MACE-MPA-0 (machine-learned potential) predicts that In₂CuPtTi₂ [P6̄m2, No. 187] has a stiffness matrix element C44 of 25.13 GPa, a νH of 0.354, an aggregate compressional wave velocity VP of 4.116 km s⁻¹, a transverse wave speed cT in a polycrystalline solid of 1.957 km s⁻¹ and a Debye temperature derived from elastic moduli of 254.1 K.
PBEsol gives Ge4STe3 [R-3m] a stiffness matrix element C44 of 68.07 GPa, a νH of 0.193, an aggregate compressional wave velocity VP of 4.438 km s⁻¹, a transverse wave speed cT in a polycrystalline solid of 2.738 km s⁻¹ and a Debye temperature derived from elastic moduli of 312.2 K.
SevenNet-l3i5 (machine-learned potential) gives Hf₂CSb [P6₃/mmc, No. 194] (remark: doubtful: it relaxed to a cell whose proportions differ from the given one's by over 8%) a stiffness matrix element C44 of 43.92 GPa, a νH of 0.339, an aggregate compressional wave velocity VP of 4.181 km s⁻¹, a transverse wave speed cT in a polycrystalline solid of 2.063 km s⁻¹ and a Debye temperature derived from elastic moduli of 265.1 K.
MACE-MPA-0 (machine-learned potential) predicts that Ti6In2O [P4/mmm] has a stiffness matrix element C44 of 84.00 GPa and a νH of 0.321.
MACE-MPA-0 (machine-learned potential) gives Ta₂SrCa₃O₉ [P6₃/m, No. 176] a stiffness matrix element C44 of 35.99 GPa, a maximum phonon frequency at Γ (simulation cell) of 785.9 1/cm, a νH of 0.302, an aggregate compressional wave velocity VP of 5.359 km s⁻¹, a transverse wave speed cT in a polycrystalline solid of 2.852 km s⁻¹ and a Debye temperature derived from elastic moduli of 382.7 K.
PET-MAD-S 1.6 (machine-learned potential) predicts that Pt₂Sc₃Mg [P4/mmm, No. 123] has a stiffness matrix element C44 of 50.97 GPa, a νH of 0.313, an aggregate compressional wave velocity VP of 4.061 km s⁻¹, a transverse wave speed cT in a polycrystalline solid of 2.117 km s⁻¹ and a Debye temperature derived from elastic moduli of 263.1 K.
PET-OMat-S (machine-learned potential) predicts that Ru₂PtTi [P4/mmm, No. 123] has a stiffness matrix element C44 of 164.2 GPa, a νH of 0.281, an aggregate compressional wave velocity VP of 5.612 km s⁻¹, a transverse wave speed cT in a polycrystalline solid of 3.099 km s⁻¹ and a Debye temperature derived from elastic moduli of 421.3 K.
PET-OMat-S (machine-learned potential) predicts that VTaHf₂C₄ [I4/mmm, No. 139] has a stiffness matrix element C44 of 169.9 GPa, a νH of 0.203, an aggregate compressional wave velocity VP of 6.572 km s⁻¹, a transverse wave speed cT in a polycrystalline solid of 4.011 km s⁻¹ and a Debye temperature derived from elastic moduli of 585.9 K.
rVV10 predicts that H₂As₂ZrO₆ [P3̄, No. 147] has a stiffness matrix element C44 of 35.27 GPa, a maximum phonon frequency at Γ (simulation cell) of 2212 1/cm and a νH of 0.178.
PET-OMat-S (machine-learned potential) predicts that InLa₂BaN [P4/mmm, No. 123] has a stiffness matrix element C44 of 22.27 GPa, a νH of 0.258, an aggregate compressional wave velocity VP of 3.687 km s⁻¹, a transverse wave speed cT in a polycrystalline solid of 2.105 km s⁻¹ and a Debye temperature derived from elastic moduli of 224.8 K.
SevenNet-0 (machine-learned potential) gives ordered Mg₀.₇₅Hg₀.₂₅O [P6̄m2, No. 187] a stiffness matrix element C44 of 51.13 GPa and a νH of 0.380.
optPBE-vdW predicts that AgPtY₂ [Fm3̄m, No. 225] has a stiffness matrix element C44 of 32.76 GPa, a νH of 0.343, an aggregate compressional wave velocity VP of 3.865 km s⁻¹, a transverse wave speed cT in a polycrystalline solid of 1.890 km s⁻¹ and a Debye temperature derived from elastic moduli of 223.5 K.
SevenNet-l3i5 (machine-learned potential) predicts that Rb₂SF₄Br₂ [I4/mmm, No. 139] has a stiffness matrix element C44 of 2.54 GPa, a νH of 0.363, an aggregate compressional wave velocity VP of 2.436 km s⁻¹, a transverse wave speed cT in a polycrystalline solid of 1.131 km s⁻¹ and a Debye temperature derived from elastic moduli of 127.1 K.
MACE-MPA-0 (machine-learned potential) predicts that Co₂CdO₃ [P3m1, No. 156] (remark: not the ground state) has a stiffness matrix element C44 of 17.26 GPa, a νH of 0.404, an aggregate compressional wave velocity VP of 5.316 km s⁻¹, a transverse wave speed cT in a polycrystalline solid of 2.134 km s⁻¹ and a Debye temperature derived from elastic moduli of 301.2 K.
N12 gives MoTa₂V [P4/mmm, No. 123] a stiffness matrix element C44 of -0.20 GPa.
r²SCAN predicts that alpha-cristobalite GeO2 [P41212] has a stiffness matrix element C44 of 43.42 GPa, a maximum phonon frequency at Γ (simulation cell) of 940.3 1/cm, a νH of 0.024, an aggregate compressional wave velocity VP of 3.472 km s⁻¹, a transverse wave speed cT in a polycrystalline solid of 2.425 km s⁻¹ and a Debye temperature derived from elastic moduli of 320.3 K. When GeO2 (amorphous) is measured, the transverse speed of sound is 2.21 km/s (290 K). When GeO2 (amorphous, vitreous) is measured, the Poisson's ratio is 0.197 (298 K). When GeO2 (rutile, P42/mnm) is measured, the longitudinal speed of sound is 8.56 km/s (298 K). When GeO2 (tetragonal, P42/mnm) is measured, the Debye temperature is 870 K.